{"compound": "ordered MgSi₀.₅Ge₀.₅O₃", "space_group": "R3", "method": "GGA-PBE", "V/N [A^3/atom]": 9.5}
{"compound": "TiGeSi (001) surface", "space_group": "C2/c", "system": "6.5 Å film", "method": "r²SCAN", "density of electronic states g(E) within roughly 0.2 eV on either side of the Fermi level [states/eV per atom]": 0.877}
{"compound": "VPtNi (010) surface", "space_group": "Imm2", "system": "3.7 Å film", "method": "GGA-PBE", "density of electronic states g(E) within roughly 0.2 eV on either side of the Fermi level [states/eV per atom]": 2.140}
{"compound": "LiF", "space_group": "Fm-3m", "system": "neutral missing Li atom, 32-atom cell, Li-rich", "method": "r²SCAN+rVV10", "remark": "doubtful: it includes the strain energy of another functional's geometry", "E_form [eV]": 7.43}
{"compound": "ScBi₂SbTe₆", "space_group": "Cm", "method": "PBE+D3(BJ)", "unit cell dimension a [Å]": 20.25, "cell length b [Å]": 4.259, "lattice parameter c [Å]": 7.455, "volumetric mass density [g/cc]": 7.023, "average nearest-neighbor distance [Å]": 2.966, "conventional unit cell angle β [degrees]": 96.67}
{"compound": "Zr₂CN (11-20) surface", "space_group": "R-3m", "system": "8.2 Å film", "method": "GGA-PBEsol", "work function [eV]": 3.13}
{"compound": "GaAlP2", "space_group": "R3m", "system": "(11-20) surface, 7.7 Å film", "method": "GGA-PBEsol", "average nearest-neighbor distance [Å]": 2.332, "z_max − z_min of the slab's atomic positions [Å]": 6.236, "minimum distance between any two atoms [Å]": 2.320}
{"compound": "GaAl2As2P", "space_group": "Cm", "system": "(010) surface, 4.0 Å film", "method": "GGA-PBE", "average nearest-neighbor distance [Å]": 2.356, "z_max − z_min of the slab's atomic positions [Å]": 2.582, "minimum distance between any two atoms [Å]": 2.305}
{"compound": "ordered Hf₀.₅Zr₀.₅Br₄", "space_group": "P2", "system": "S-on-Br substitution (site 2 of 4), 1 in 32", "method": "PET-OMat-S+D3(BJ) (machine-learned potential)", "ΔE_sub [eV]": 2.23}
{"compound": "Cd₂AsBr", "space_group": "R3m", "system": "2D sheet, 2 layers", "method": "PBE+D3(BJ)", "cleavage energy [J/m²]": 0.30}
{"compound": "6H-SiC", "space_group": "P6₃mc", "system": "Bi-on-Si substitution (site 1 of 3), 1 in 24", "method": "GGA-PBE", "unit cell dimension a [Å]": 3.123, "lattice parameter c [Å]": 15.33, "mean dopant-site bond length (CN = 4) [Å]": 2.164, "change in average atomic volume [%]": 2.794}
{"compound": "Ti₈C₅", "space_group": "R-3m", "system": "neutral Ti self-interstitial, 26-atom cell", "method": "GGA-PBEsol", "density of electronic states g(E) within roughly 0.4 eV on either side of the Fermi level [states/eV per atom]": 0.529}
{"compound": "Tl₆Al₂Ga₄S₃Se₉", "space_group": "Cm", "method": "PBE+D3(BJ)", "E_form [eV per atom]": -0.34}
{"compound": "ordered Ge₂.₅Si₀.₅N₄", "space_group": "I-4", "system": "Ga-on-Ge substitution (site 2 of 2), 1 in 10", "method": "LDA", "total spin magnetic moment of the cell [Bohr magnetons]": 1, "maximum spin magnetic moment on a single atom [Bohr magnetons]": 0.085}
{"compound": "w-AlN (10-10) surface", "system": "13.5 Å film", "method": "TPSS", "electron affinity [eV]": 2.76, "experimental value": "AlN (P63mc): electron affinity = 1.9 eV"}
{"compound": "In₃P₂As", "space_group": "Imm2", "method": "revPBE", "harmonic mean of the directional hole effective masses [mₑ]": 0.103}